Q: What does DFT (r2SCAN) give for Th$_{3}$SnC (space group Cmcm)?
A: The mean Bader atomic volume of thorium is 26.8 Å^3, the mean Bader atomic volume of tin is 34.4 Å^3 and the mean Bader atomic volume of carbon is 16.5 Å^3.

Q: What does r²SCAN+rVV10 give for BaPd$_{2}$Sb$_{2}$ (space group I4/mmm)?
A: The mean Bader atomic volume of barium is 26.3 Å^3, the mean Bader atomic volume of palladium is 21.7 Å^3 and the mean Bader atomic volume of antimony is 26.6 Å^3.

Task: estimate the DFT (r2SCAN) result for La$_{4}$Mg$_{3}$Ga (space group P4/mmm).
Answer: mean Bader atomic volume of lanthanum 30.5 Å^3, mean Bader atomic volume of magnesium 29.5 Å^3 and mean Bader atomic volume of gallium 32.0 Å^3

Task: estimate the DFT (r2SCAN) result for Ti2NbCu2Zn5 (space group P4/mbm).
Answer: mean Bader atomic volume of titanium 11.6 Å^3, mean Bader atomic volume of niobium 17.6 Å^3, mean Bader atomic volume of copper 14.3 Å^3 and mean Bader atomic volume of zinc 14.9 Å^3

Task: estimate the r²SCAN+rVV10 result for SiH3F (space group P21/c).
Answer: mean Bader atomic volume of silicon 5.2 Å^3, mean Bader atomic volume of hydrogen 13.2 Å^3 and mean Bader atomic volume of fluorine 16.5 Å^3

Task: estimate the DFT (r2SCAN) result for Hf$_{2}$Fe$_{2}$CoIrAl$_{2}$ (space group P$\bar{4}$m2).
Answer: mean Bader atomic volume of hafnium 12.1 Å^3, mean Bader atomic volume of iron 15.5 Å^3, mean Bader atomic volume of cobalt 17.6 Å^3, mean Bader atomic volume of iridium 25.1 Å^3 and mean Bader atomic volume of aluminum 6.8 Å^3

Q: What does DFT (r2SCAN) give for Sc$_{3}$Rh$_{2}$Si$_{2}$ (space group Pbcm)?
A: The mean Bader atomic volume of scandium is 11.6 Å^3, the mean Bader atomic volume of rhodium is 23.6 Å^3 and the mean Bader atomic volume of silicon is 20.6 Å^3.

Q: What does DFT (r2SCAN) give for AgAl$_{2}$ (space group Pmmn)?
A: The mean Bader atomic volume of silver is 19.8 Å^3 and the mean Bader atomic volume of aluminum is 14.5 Å^3.

Task: estimate the DFT (r2SCAN) result for Re3Ge7 (space group Cmcm).
Answer: mean Bader atomic volume of rhenium 17.4 Å^3 and mean Bader atomic volume of germanium 15.6 Å^3

Q: What does DFT (r2SCAN) give for PaTc$_{2}$Ga (space group P4/mmm)?
A: The mean Bader atomic volume of protactinium is 18.2 Å^3, the mean Bader atomic volume of technetium is 17.3 Å^3 and the mean Bader atomic volume of gallium is 14.6 Å^3.

Task: estimate the DFT (r2SCAN) result for Li$_{2}$Lu$_{3}$Ge$_{3}$ (space group Cmcm).
Answer: mean Bader atomic volume of lithium 3.3 Å^3, mean Bader atomic volume of lutetium 17.9 Å^3 and mean Bader atomic volume of germanium 32.1 Å^3

Task: estimate the DFT (r2SCAN) result for CaPd$_{8}$ (space group I4/mmm).
Answer: mean Bader atomic volume of calcium 10.9 Å^3 and mean Bader atomic volume of palladium 16.4 Å^3